Simulation summary

Within DFT (PBEsol), CoNiGe2Si2 (R-3m, no. 166) is found to have an E_form of -0.4 eV atom⁻¹.
Within MACE-MPA-0 (machine-learned potential), CoNiAl2 (P2/m, no. 10) (+1.5% biaxial strain parallel to (010), zero out-of-plane strain) is found to have an E_strained − E_unstrained of 5.798 meV per atom and a mean in-plane stress (negative in compression) of 4.842 GPa.
Within PET-OMAD-S (machine-learned potential), CsGa7 (R-3m, no. 166) ([1-100] axis strained uniaxially by -3%) is found to have an E_strained − E_unstrained of 4.117 meV per atom and a uniaxial stress (tension positive) of -1.931 GPa.
Within LAK, Pd4GeSn (P-6m2, no. 187) (at 7.5 GPa) is found to have a theoretical VBM–CBM gap of 0.0 eV.
Within HSE06@PBE, Y3C2Br (P-3m1) (+1.5% biaxial strain in the (0001) plane) is found to have a theoretical smallest valence-to-conduction band gap at the same k-point of 0.922 eV.
Within DFT (PBEsol), Hf3Zr3Al6C10 (P-3m1, no. 164) ([0001] axis strained uniaxially by -1%) is found to have an average transverse strain of 0.185 %.
Ta3Mn2FeC (Fd-3m, no. 227) was studied in DFT (PBE), where its magnetic moment equals 0.5 μ_B/atom.
SiGe3O8 (Immm, no. 71) (-3% biaxial strain parallel to (001), zero out-of-plane strain) was studied in PET-OMat-S (machine-learned potential), where its E_strained − E_unstrained equals 38.02 meV per atom and its mean in-plane stress (negative in compression) equals -23.48 GPa.